## Ga2Te5 (space group I4/m), +2.25% uniaxial strain along [100], other dimensions held
DFT (LDA) results
remark: without LO-TO splitting
highest Γ-point phonon frequency: 231 cm^-1